Calculated properties

Formula & Symmetry & System & Method & Remark & Result & experiment \\
\hline
CdSc2O4 & Fd-3m & - & PBEsol & - & ΔHf -2.92 eV per atom & - \\
PbHgSe₂ & #166 & at 6 GPa & MACE-MPA-0 (machine-learned potential) & - & mean atomic volume 24.5 Å³ per atom & - \\
Co₂PtNi₂ & #160 & - & LDA (VWN) & - & DOS within ~0.2 eV of EF 1.208 states/eV per atom; electron spin polarization in an energy window around EF -71.76 %; maximum local spin moment 1.746 μ_B & - \\
MnFeCo3Pt3 & P4mm & - & PBE & - & mean atomic volume 13.2 Å³ per atom & - \\
Co₃NiSiPb & #156 & -1% uniaxial strain along [0001] & PBEsol & - & net magnetization 0.37 μ_B/atom & - \\
K₂LiScCl₆ & #225 & - & PBE & - & ΔHf -2.06 eV per atom & - \\
PbZrO3 & P4mm & - & r2SCAN & - & calculated band gap 2.55 eV & - \\
rock-salt AlN & - & - & GW (G0W0@PBE) & - & calculated band gap 6.24 eV & AlN (2H, P63mc): band gap = 6.2 eV (300 K) \\
Pb₂SSe & - & nanosheet, +1% uniaxial strain along a shortest lattice vector & PBEsol & doubtful & ionization potential (IP) 4.39 eV & - \\
Cd₄ZnS₂Te₃ & #160 & - & PET-OMat-S (machine-learned potential) & without LO-TO splitting & highest optical phonon frequency at Γ 270 1/cm & - \\
HfTaNi₂ & #123 & - & SevenNet-l3i5 (machine-learned potential) & - & ΔHf -0.31 eV per atom & - \\
Cs₆NiO₄ & #186 & - & PBE+U & - & a 10.39 angstrom; unit-cell parameter c 7.003 angstrom & - \\
InGa₂P₂As & #119 & - & PET-OMat-S (machine-learned potential) & - & mean atomic volume 23.6 Å³ per atom & - \\
Be₇HgSe₆Te₂ & #38 & - & PBEsol & - & mean atomic volume 19.4 Å³ per atom & - \\
hcp Sn & P63/mmc & - & GFN1-xTB (tight binding) & without LO-TO splitting & highest optical phonon frequency at Γ 238 1/cm & Sn (β-Sn, I41/amd): highest zone-centre phonon = 132.5 cm⁻¹ (Γ5 mode, neutron scattering) \\
Sb2GaPAs2 & Immm & at 2 GPa & PBE & - & DOS within ~0.2 eV of EF 0.380 states/eV per atom & - \\
tetragonal PbTiO3 & P4mm & +0.8% biaxial strain in the (001) plane & HSEsol & - & calculated band gap 2.81 eV & - \\
Ga₅P₃As₂ & #160 & - & PBEsol & - & calculated minimum vertical band gap 1.026 eV & GaP0.6As0.4 (alloy, F-43m): smallest direct gap = 2.16 eV (polycrystal, 1e+17 carriers per cm³, 300 K, electroreflectance) \\
PbSnBr₆ & #146 & - & PBE+D3 & without LO-TO splitting & highest optical phonon frequency at Γ 187 1/cm & - \\
Cd₅S₂SeTe₂ & #160 & - & Stillinger-Weber (force field) & - & mean atomic volume 28.8 Å³ per atom & - \\
RuCuAl & #216 & -3% biaxial strain in the (111) plane & PBE & - & minimum optical phonon frequency ω_min at the Γ point (imaginary modes negative) 212.7 1/cm & - \\
Ba₂ZrPbO₆ & #123 & -1.5% biaxial strain in the (001) plane & PBEsol & doubtful: the gap is so narrow that the bands may be inverted & hole eff. mass (directional harmonic avg.) 1.387 m₀ & - \\
Pt₄S₃Se₃Te₂ & #156 & - & PBE+D3(BJ) & - & DOS within ~0.4 eV of EF 0.581 states/eV per atom & - \\
Ti₈CN₇ & #65 & +3% biaxial strain in the (001) plane, other dimensions held & r2SCAN & - & average nearest-neighbor distance 2.125 angstrom; shortest C–X distance (X in the first shell) 2.125 angstrom; longest C bond length in the first coordination shell 2.157 angstrom & - \\